Computed values

Ga4P2AsSb [I-4, tetragonal], (110) in-plane biaxial strain of +1.6%, no out-of-plane cell relaxation
functional: DFT-PBE
electron effective mass: 0.05 m_e

KRbY2Cd2As4 [Cm, monoclinic]
functional: DFT-PBE
electron effective mass: 0.34 m_e

Pb2HfSnO6 [P4/mmm, tetragonal]
functional: DFT-PBEsol
electron effective mass: 0.28 m_e

PtSe2, nanosheet, uniaxial strain ε_yy = -1.2%, y in-plane and ⊥ shortest lattice vector
functional: GLLB-SC
remark: doubtful: the k-points may have missed a band edge, or a crossing of bands
electron effective mass: 0.30 m_e

CdZnS2 [P3m1], +1% biaxial strain in the (0001) plane, other dimensions held
functional: DFT (LDA)
electron effective mass: 0.13 m_e

cubic LaAlO3 [Pm-3m], +2% biaxial strain in the (111) plane, other dimensions held
functional: PBE+D4
electron effective mass: 0.59 m_e

Ti4PdPt3Si4 [P-43m, cubic]
functional: DFT (LDA)
electron effective mass: 0.49 m_e

Sb2S2Te [I4_1md, tetragonal]
functional: DFT-PBEsol
electron effective mass: 0.56 m_e